[DFT (r2SCAN)] TlLi₂AsS₄(1 0 0) surface (I4̄2m), 16.5 Å film: IP = 6.18 eV
[DFT-PBEsol] niobium diarsenide (C2/m): formation energy from the elements = -0.60 eV per atom
[SG4] BaSr5O6 (C2/m), (010) surface, 16.5 Å film: conduction band minimum below the vacuum level = 1.16 eV
[DFT (r2SCAN)] mercury sulfide(1 0 0) surface (Pmmn), 8.4 Å film: theoretical energy band gap = 1.18 eV; vs lab value: bulk HgS (cinnabar (alpha), P3121): band gap = 2.1 eV (direct)
[HSEsol] ZnCu₂Mg₄(0001) surface (R3̄m), 14.1 Å film: DOS near E_F (about ±0.2 eV) = 0.317 states/eV per atom
[r²SCAN+SOC] Sn2Ge2BSi7 (P1), middle pair (remark: doubtful: it includes the strain energy of another functional's geometry): E_int of the pair (< 0 for attraction) = 0.228 eV
[DFT-PBEsol] ZrVCo (Imma): DOS near E_F (about ±0.4 eV) = 1.117 states/eV per atom
[DFT (LDA)] HgCd₂SSe₂(112̄0) surface (P3m1), 8.5 Å film: conduction band minimum below the vacuum level = 4.59 eV
[PET-OMAD-S (machine-learned potential)] HgLiCsSe₂ (I4̄m2): bulk elastic modulus = 23 GPa
[DFT (r2SCAN)] MnZr₃Sc₃As₂ (P31m), Ta substituting for Zr (Ta(Zr)), 1 in 9: lattice parameter along the a axis = 7.379 angstrom, unit-cell parameter c = 3.782 angstrom, avg. dopant–NN distance (12 neighbors) = 2.968 angstrom, ΔV/V (per-atom volumes) = -0.449 %
[PET-OMat-S (machine-learned potential)] Ni₅MgAsP (C2/c): formation energy from the elements = -0.37 eV per atom
[vdW-DF-cx] Ga₆InP₃Sb₄ (Cm), neutral P vacancy defect (Vac(P)) (site 1 of 3), 42-atom cell: theoretical electronic gap between occupied and empty levels = 0.000 eV